Simulation summary

| compound | symmetry | case | method | remark | surface formation energy [J/m^2] |
|---|---|---|---|---|---|
| BiSc$_3$S$_6$(102) | P2$_1$/m | - | r2SCAN+rVV10 | - | 0.63 |
| Sr$_3$Pb$_2$MgO$_8$(011) | Pm | - | r²SCAN | - | 0.89 |
| Cu$_6$Al$_5$(312) | Cm | - | r²SCAN | - | 1.31 |
| Ga2TiO5 | Cmcm | (023) surface | r²SCAN | - | 0.98 |
| La3O3Se | R-3 | (11-26) surface | r²SCAN | - | 0.79 |
| Ba2MnRuO6 | C2/m | (201) surface | r²SCAN | - | 0.88 |
| Ca$_{11}$Fe$_2$N$_{10}$(112) | Cm | - | r²SCAN | may be polar | 0.86 |
| Cu2NiO3 | Pmmn | (021) surface | r²SCAN | - | 0.91 |
| Y6Bi17CoO36 | P1 | (11-1) surface | r²SCAN | may be polar | 0.47 |
| orthorhombic perovskite yttrium orthoscandate(121) | - | - | r²SCAN | - | 1.35 |
| Zr$_5$Sb$_3$(10$\bar{1}$0) | P6$_3$/mcm | - | r2SCAN+rVV10 | - | 1.44 |
| LiSc$_2$Os(331) | Fm$\bar{3}$m | - | r2SCAN+rVV10 | - | 1.63 |
| BaPr2CuO5 | P4/mbm | (110) surface | r2SCAN+rVV10 | may be polar | 1.49 |
| U$_2$V$_2$O$_{11}$ (uranyl pyrovanadate) | P2$_1$/c | (10$\bar{2}$)-oriented surface | r²SCAN | - | 0.38 |
| Ti$_2$Ni$_3$Ge(11$\bar{2}$3) | P6$_3$/mmc | - | r²SCAN | - | 2.19 |
| ordered Mg$_{0.5}$Zn$_{0.5}$S(001) | P$\bar{4}$m2 | - | r²SCAN | - | 0.73 |
| monoclinic strontium monoaluminate(010) | - | - | r²SCAN | - | 1.48 |
| D022 WNi$_3$(001) | - | non-spin-polarized | r²SCAN | - | 3.02 |
| Ag$_2$Au$_2$In(20$\bar{1}$) | C2/c | - | r²SCAN | - | 0.81 |
| Y2AgZn16 | R3m | (10-11) surface | r²SCAN | - | 1.26 |
| ZrMoN | P4/nmm | (001) surface | GGA-PBEsol | - | 1.58 |
| α-Sr$_2$GeN$_2$(110) | - | - | r²SCAN | - | 0.67 |
| LaCrO3 | Pnma | (111) surface | r²SCAN | may be polar | 1.82 |
| Na$_6$LiBa$_2$(20$\bar{1}$) | C2/m | - | r2SCAN+rVV10 | perhaps lowered by a distortion | 0.32 |